DFT results

At the LDA level, a (10-10) slab of vanadium aluminum carbide MAX phase (thickness t = 7.6 Å) (remark: doubtful: it includes the strain energy of another functional's geometry) shows a surface energy of 3.53 J/m².